Calculated properties

| crystal | space group | experiment | functional | normalized volume derivative of the magnetic moment, (V/M)(dM/dV) | bulk modulus B [GPa] |
|---|---|---|---|---|---|
| Mn5AuS8 | F-43m | - | DFT-r2SCAN | 0.62 | 77.0 |
| pyrite cobalt disulfide | - | bulk modulus = 118.3 GPa (cattierite, single crystal, linear P-V fit to 3.6 GPa, static compression) | DFT-r2SCAN | 0.83 | 117 |
| Sc5AuIn4 | P4/mmm | - | DFT-r2SCAN | 0.45 | 75.3 |
| TiVS2 | Pmma | - | DFT-r2SCAN | 0.96 | 91.3 |
| AuCr2Se4 | Fd-3m | - | DFT-r2SCAN | 0.63 | 79.7 |
| LaCo2SiC | Cmcm | - | DFT-r2SCAN | 11.0 | 138 |
| Y3ScMg2 | P4/mmm | - | DFT-r2SCAN | 0.39 | 44.3 |
| Au2MnAl | P4/mmm | - | DFT-r2SCAN | 0.40 | 133 |